First-principles data

Crystal  Symmetry  Case  Functional  Remark  Result
zinc-blende AlAs  F-43m  interstitial Cu, charge +1  PBEsol  -  Cu–As distance to the 4 nearest As neighbors 2.50 angstrom; Cu–As stretching force constant for the 4 nearest As neighbors 2.3 eV/Å²; Cu–Al distance to the 6 nearest Al neighbors 2.88 angstrom; Cu–Al stretching force constant for the 6 nearest Al neighbors 0.6 eV/Å²
conversion of surface-bound cyclo[CCCH$_{2}$CH$_{2}$CCHCH$_{2}$CH$_{2}$] to cyclo[CCCH$_{2}$CH$_{2}$CHCCH$_{2}$CH] by O adatoms, with OH* as co-product, on Ir(211)  -  -  RPBE//rev-vdW-DF2  the barrier may be too low, as DFT didn't follow the whole path  reaction barrier referenced to the separately adsorbed reactants 2.57 eV
CCCHCHCHCO adsorbed on the Cu (111) facet  -  -  rev-vdW-DF2  -  net Bader charge of the adsorbate -0.41 e; adsorbate-induced work function change, one adsorbate per 0.9 nm² -0.87 eV; highest adsorbate normal-mode frequency (harmonic approximation) 3088 1/cm
polar orthorhombic (Pca21) Hf0.5Zr0.5O2 with Ce on 6.25% of the cation sites  -  (111) film at -2% biaxial strain, one quasi-random Hf15Zr15Ce2O64 cell, uniform polarization reversal with oxygen crossing the cation planes, through Pbcm  PBEsol  not checked against measurements  switching barrier E$_{b}$ 131.7 meV per formula unit; E$_{reversed}$ − E$_{initial}$ (dopants fixed in place) 5.9 meV per formula unit; spontaneous polarisation along c, taken as half the switched charge 66.9 μC/cm²
MgO  Fm-3m  titanium substitutional on magnesium, atoms exchanged with reservoirs of the pure elements  rev-vdW-DF2 with HSE06 band edges  not checked against measurements  formation energy (E$_{F}$ = E$_{g}$/2) 0.06 eV; defect charge state q (E$_{F}$ at midgap) 2 e
amorphous MoO$_{3}$ with 4.1 × 10¹⁴ OH/cm² (model of Mo native oxide)  -  MoO2Cl2 adsorbed on a full inhibitor layer of butylphosphonic acid (bound by BuPO3H2 + OH* → PC4H10O3* + H2O; 3.4 per nm²), less one molecule per cell,, slab cell with a surface area of 1.46 nm²  transition-state theory on r²SCAN+rVV10  not checked against measurements; one patch of a glass that a learned potential made; the reference layer relaxed to a lower form; with estimated vibrations  base-10 logarithm of the rate constant for desorption of the intact molecule in s⁻¹ at 250 °C 11.8
O⁻ + GeI⁺ ion-pair channel of gas-phase GeOI under electron impact  -  -  CCSD(T)//ωB97X-D3(BJ)  not checked against measurements  0 K thermochemical limit for the reaction 10.00 eV
interstitial H in amorphous In-Ga-Zn oxide (In:Ga:Zn = 10:1:1)  -  charge +1, as a hydroxyl whose O is bonded to Zn at 1.92 Å, In at 2.07 Å, with the next O 1.81 Å from H  r²SCAN  a learned potential made the glass; this method's wavenumbers just missed their lab check  harmonic O-H stretching frequency 3364 1/cm; O-H bond length 0.982 angstrom; Bader charge on H 0.63 e
zincite (ZnO)  -  fluorine–vacancy defect pair (F$_{\mathrm{O}}$–V$_{\mathrm{Zn}}$), global-minimum configuration found for each charge state  HSEsol  not checked against measurements  (0/-) thermodynamic transition level above the valence band edge 0.68 eV; pressure coefficient of ε(0/-1) − E$_{V}$ -9 meV/GPa; shift per unit pressure of the (0/-1) trap depth measured from the conduction band edge, E$_{C}$ − E$_{T}$ 23 meV/GPa
Mo  Im-3m  substitutional aluminum  LAK + defect scattering theory  -  residual resistivity increase per at.% of defects, dilute limit 6.20 μΩ cm per at.%
gaseous FeOCl  -  name: chlorooxoiron  CCSD(T)//ωB97X-D3(BJ)  not checked against measurements; a ground state's spin is unsure; spin-contaminated  IP_ad 10.38 eV
splitting of chemisorbed WCl$_{5}$ into adsorbed WCl$_{4}$ and a chlorine adatom on Si-terminated WSi$_{2}$(112) with the tetragonal structure  -  -  RPBE//rev-vdW-DF2  a reactant or product has no intact minimum; further bonds break past the saddle; the top lies below the separated reactants or products  activation energy (E$_{a}$) relative to the adsorbed reactant state -0.04 eV; transition-state energy relative to the gas-phase reactant -1.35 eV
GeFCl$_{2}$ + F⁺ + 2e⁻ channel in the electron ionization of gas-phase GeF$_{2}$Cl$_{2}$  -  -  r²SCAN-D4//ωB97X-D3(BJ)  not checked against measurements  0 K thermochemical limit for the reaction 22.59 eV
Al$_{3}$Sc (332) surface  -  L12 structure, unreconstructed, vicinal to (111), second lowest-energy edge termination in PBEsol at midway chemical potentials, whose least coordinated atom is Sc with 7 neighbours, with 0.33 more Sc atoms per period than the crystal and its terraces would have  r²SCAN+rVV10 on rescaled PBEsol geometries  not checked against measurements  workfunction 4.19 eV
step AlCl(ad) + H(ad) → HCl(ad) + Al(ad) on the Rh (111) facet  -  -  rev-vdW-DF2  this method puts whole depositions too far uphill  reaction energy for separately adsorbed reactants and products 2.03 eV
As substituting for Si at the coincidence interface of C54 TiSi2(001) with bcc Ta(110)  -  one solute atom per 1.18 nm², matched at 6:15 surface cells, rotated by 10.7°, Ta strained by 1.6% and 0.2%, with a the shortest axis and c the longest  PBEsol  the same calculation in r2SCAN missed its lab check; an idealized interface, with no sites tried inside the Ta; the conductor would break within itself first  Rice-Wang ΔW$_{sep}$ per solute, solute retained on the cleaved Ta surface (< 0 embrittling) -0.28 eV
overall ALD reaction Ru(PF$_{3}$)$_{5}$(g) + 10 NH$_{3}$(g) → Ru(s) + 5 N$_{2}$(g) + 5 PH$_{3}$(g) + 15 HF(g)  -  -  RPBE//rev-vdW-DF2  this method missed its lab check, putting depositions too far uphill  ΔE$_{el}$ for the reaction 14.72 eV; ΔG$_{rxn}$ (200 °C, each gas at 1 bar) 2.76 eV; ΔG$_{rxn}$ (300 °C, each gas at 1 bar) 0.71 eV; ΔG$_{rxn}$ (400 °C, each gas at 1 bar) -1.35 eV
aqueous [VF$_{2}$(H$_{2}$O)$_{4}$]⁺/[VF$_{2}$(H$_{2}$O)$_{4}$] redox couple  -  -  ωB97M-V/SMD//B3LYP-D4 with 12 explicit outer waters  the method's mean absolute error on like measurements is 0.19 V  standard reduction potential on the SHE scale -0.56 V
V_O with added N near the a-HfO$_{2}$/a-InGaZn$_{4}$O$_{7}$ interface  -  depth in a-InGaZn$_{4}$O$_{7}$ = 0.6 Å, relative to interface 1  HSE06  one site in one model; a nearby site is lower; a lower state of another sort isn't counted; includes a wider rearrangement of the stack; a lower structure may be missing; its depth differs with its charge; not checked against measurements  nitrogen binding energy (positive when bound, relative to the free atom) for a charge-conserving reaction at q = +2 2.21 eV; N binding energy with E$_{F}$ at the valence band edge of a-InGaZn$_{4}$O$_{7}$ (free-atom reference, positive = bound) 2.21 eV; binding energy of N relative to a free N atom (positive if bound), Fermi level at midgap of amorphous InGaZn$_{4}$O$_{7}$ 2.21 eV
Sb substituting for one Co atom at a depth of 0.1 Å in Co/Si-terminated CoSi(100)  -  off-site relaxation of Sb  r²SCAN+rVV10 on rescaled rev-vdW-DF2 geometries  the same calculation in rev-vdW-DF2 missed its lab check on pure metals; the slab may have a lower magnetic state; metastable, as the impurity lies lower away from the site; reference state: metastable, as a structure with a displaced host atom lies over 1 eV lower  E$_{seg}$ (vs. equivalent site 4.3 Å deep, negative when this site is preferred) -5.68 eV
gallium–arsenic neutral-atom pair in isolation  -  lowest state found, V(r)/(Z_1Z_2e²/4πε_0r)  scalar-relativistic r²SCAN  not checked against measurements  screening function χ at an internuclear separation of 0.25 Å 0.176; screening function χ at an internuclear separation of 0.3 Å 0.139; screening function χ at an internuclear separation of 0.35 Å 0.107; screening function χ at an internuclear separation of 0.4 Å 0.0842; screening function χ at an internuclear separation of 0.45 Å 0.0679; screening function χ at an internuclear separation of 0.5 Å 0.0550
antipolar orthorhombic (Pbca) ZrO2 with Lu on 3.12% of the cation sites and Nb on 3.12% of the cation sites  -  stress-free, one quasi-random Zr30LuNbO64 cell  HSE06 on r²SCAN+rVV10 geometries  not checked against measurements  HOMO energy relative to the polar Pca2_1 phase, anion-aligned -0.13 eV; conduction band minimum relative to that of the polar Pca21 phase (aligned at the anions) -0.06 eV
second intermediate in the aqueous cleavage of the Si-Si bond of Si(OH)3-SiH3 (a cluster model of silicon) by HF  -  4 further explicit waters, etchant at 1 mol/L, associative path; at this point: with the bond broken and a new group on the center  ωB97M-V/SMD//B3LYP-D4  -  IAO partial charge of the central Si 1.99 e; partial charge on the leaving silicon from intrinsic atomic orbital analysis -0.20 e; Wiberg bond index of the newly formed Si–F bond 0.62
c-BN  -  boron-site vacancy, charge -1, spin 1, about Cs symmetry, nucleus: N with 4 B at 1.56 to 1.59 Å, 2.45 Å from the atom with the most spin, mean of 4 alike  PBEsol on HSE06 geometries  not a gapped ground state in this method  isotropic part of the nitrogen-14 hyperfine tensor 2.85 MHz; ¹⁴N dipolar HFCC A$_{dip}$ (A∥ = A$_{iso}$ + 2A_dip) 1.14 MHz; C$_{Q}$(¹⁴N) 0.07 MHz; ∫(ρ↑ − ρ↓) dV over the atom's Voronoi cell 0.036 electrons